Computed values

When Ba_Hf–Vac_O in monoclinic hafnium dioxide (3-coordinate O site, mean O–Hf bond length 2.08 Å, spin-only moments 1 μB (charge +1) and 0 μB (charge 0)) is calculated with DFT (r2SCAN) (remark: one charge is never the lowest (negative U); such barriers missed their lab check, and real ones can be far lower), the classical barrier to electron trapping by the defect in charge state +1, from configuration-coordinate curves is 1.70 eV.